According to PBEsol, Cu4Rh3 (I4/mmm) has a density of electronic states g(E) within roughly 0.2 eV on either side of the Fermi level of 0.992 states/eV per atom.
At the r2SCAN+SOC level, the MoZr5(110) surface (P4/mmm) (7.0 Å slab) shows a density of electronic states g(E) within roughly 0.2 eV on either side of the Fermi level of 1.469 states/eV per atom.
According to optB88-vdW, CuPd3Pt2 (P4/mmm) has a density of electronic states g(E) within roughly 0.2 eV on either side of the Fermi level of 1.546 states/eV per atom.
According to PBEsol, the Mo8TaW2(110) surface (C2/m) (8.3 Å slab) has a density of electronic states g(E) within roughly 0.2 eV on either side of the Fermi level of 0.915 states/eV per atom.
According to LDA, HfPdTaTi (P4mm) has a density of electronic states g(E) within roughly 0.2 eV on either side of the Fermi level of 0.882 states/eV per atom and an average vF of 3.842 10⁵ m/s.
According to mBEEF, the HfMoSi4(101) surface (P4/mmm) (12.0 Å slab) has a density of electronic states g(E) within roughly 0.2 eV on either side of the Fermi level of 0.438 states/eV per atom.
According to r2SCAN-L, BiGa3 (P63/mmc) (remark: doubtful) has a density of electronic states g(E) within roughly 0.2 eV on either side of the Fermi level of 0.406 states/eV per atom.
At the HSE06 level, Hf2NbAg (P4/mmm) shows a density of electronic states g(E) within roughly 0.2 eV on either side of the Fermi level of 0.773 states/eV per atom and an average vF of 4.778 10⁵ m/s.
At the HSE06 level, the (110) surface of TaAu2Cu (P4mm) (4.1 Å film) shows a density of electronic states g(E) within roughly 0.2 eV on either side of the Fermi level of 0.606 states/eV per atom.
According to HSE06, the Cu2NiPd(10-10) surface (R-3m) (6.0 Å slab) has a density of electronic states g(E) within roughly 0.2 eV on either side of the Fermi level of 0.295 states/eV per atom, a spin polarization P close to the Fermi level of 7.16 % and a largest on-site spin moment of 1.003 μB.
According to r²SCAN, Li2AuSn2 (I41/amd) has a density of electronic states g(E) within roughly 0.2 eV on either side of the Fermi level of 0.258 states/eV per atom.
According to HISS, Ta2Ru3IrAl2 (P4mm) has a density of electronic states g(E) within roughly 0.2 eV on either side of the Fermi level of 0.329 states/eV per atom.
According to PBEsol, the MoSi6Zr2(001) surface (C222) (6.7 Å slab) has a density of electronic states g(E) within roughly 0.2 eV on either side of the Fermi level of 0.650 states/eV per atom.
At the HSE06 level, the IrLa(10-10) surface (P63/mmc) (11.5 Å slab) shows a density of electronic states g(E) within roughly 0.2 eV on either side of the Fermi level of 0.435 states/eV per atom.
At the r2SCAN+D3(BJ) level, a nanosheet of Mo2NbSSe5 (Cm) (1L nanosheet) shows a density of electronic states g(E) within roughly 0.2 eV on either side of the Fermi level of 0.375 states/eV per atom.
According to r²SCAN, the BaCoNiP2(100) surface (I-4m2) (7.6 Å slab) has a density of electronic states g(E) within roughly 0.2 eV on either side of the Fermi level of 0.596 states/eV per atom.
According to WC, the ordered Zr0.5Ti0.5Si2(010) surface (P-1) (15.1 Å slab) has a density of electronic states g(E) within roughly 0.2 eV on either side of the Fermi level of 0.383 states/eV per atom.
At the HSE06 level, MoNbV2 (P4/mmm) shows a density of electronic states g(E) within roughly 0.2 eV on either side of the Fermi level of 1.119 states/eV per atom and an average vF of 4.728 10⁵ m/s.
According to HISS, the (100) surface of PtIn5 (I4/mcm) (7.0 Å film) has a density of electronic states g(E) within roughly 0.2 eV on either side of the Fermi level of 0.333 states/eV per atom.
According to r2SCAN+rVV10, the MgNiSc2(110) surface (P4/mmm) (6.8 Å slab) has a density of electronic states g(E) within roughly 0.2 eV on either side of the Fermi level of 0.865 states/eV per atom.
According to WC, Rh2V3 (I4/mmm) has a density of electronic states g(E) within roughly 0.2 eV on either side of the Fermi level of 1.164 states/eV per atom.
At the r²SCAN level, the Al2AuCu3(001) surface (I41/amd) (23.0 Å slab) (remark: doubtful) shows a density of electronic states g(E) within roughly 0.2 eV on either side of the Fermi level of 0.245 states/eV per atom.
According to HSE12, the (100) surface of LaYBC2 (I4mm) (9.4 Å film) has a density of electronic states g(E) within roughly 0.2 eV on either side of the Fermi level of 0.279 states/eV per atom.
At the TM level, the (11-20) surface of PtAuAg2 (R-3m) (4.2 Å film) (remark: doubtful) shows a density of electronic states g(E) within roughly 0.2 eV on either side of the Fermi level of 0.587 states/eV per atom.
At the r2SCAN+SOC level, the AgAuLaPd(11-20) surface (R3m) (11.5 Å slab) shows a density of electronic states g(E) within roughly 0.2 eV on either side of the Fermi level of 0.415 states/eV per atom.
At the PBEsol level, the IrLi4O5(100) surface (I4/m) (9.9 Å slab) shows a density of electronic states g(E) within roughly 0.2 eV on either side of the Fermi level of 0.611 states/eV per atom.
At the HSE06 level, the AlCNb(110) surface (P4/nmm) (4.4 Å slab) (remark: doubtful) shows a density of electronic states g(E) within roughly 0.2 eV on either side of the Fermi level of 0.384 states/eV per atom.
According to r²SCAN, the (100) surface of TiV2WN2 (Imm2) (7.9 Å film) has a density of electronic states g(E) within roughly 0.2 eV on either side of the Fermi level of 0.666 states/eV per atom.
According to SCAN+rVV10, the GaTi(001) surface (I41/amd) (9.6 Å slab) has a density of electronic states g(E) within roughly 0.2 eV on either side of the Fermi level of 0.733 states/eV per atom.
According to r²SCAN, SScSe (P21) (remark: doubtful: the cell's symmetry or starting geometry may have kept it from a lower structure) has a density of electronic states g(E) within roughly 0.2 eV on either side of the Fermi level of 0.000 states/eV per atom.
According to PBEsol, the CaInMg(100) surface (P4/nmm) (17.8 Å slab) (remark: doubtful) has a density of electronic states g(E) within roughly 0.2 eV on either side of the Fermi level of 0.531 states/eV per atom.
At the HSE12s level, a (010) surface slab of Ag5AlLa6 (~8 Å thick ({110} of the parent cubic lattice)) shows a density of electronic states g(E) within roughly 0.2 eV on either side of the Fermi level of 0.821 states/eV per atom.